DFT-LDA gives the Ag_In defect in epsilon-In2S3 (1 in 16) a M_tot per cell of 1.999 Bohr magnetons and a largest local spin magnetic moment μ_spin of 0.326 Bohr magnetons.
r2SCAN meta-GGA predicts that Pb substituting for Sb in Zr5Sb3S (space group P63/mcm) (1 in 12) has an a of 8.483 Å, a length of lattice vector c of 6.082 Å, a mean dopant-site bond length (CN = 13) of 3.239 Å and a lattice volume change on a per-atom basis of 0.306 %.
N12 predicts that a (110)-oriented GaPdY2 surface (space group P4/mmm) (12.4 Å film) has a calculated E_gap of 0.00 eV.
HSE06 hybrid DFT predicts that the As_O defect (site 5 of 6) in Hf3O12Sr4Ti (space group P-1) (1 in 24) (remark: doubtful: it includes the strain energy of another functional's geometry) has an energy of substitution of 8.38 eV.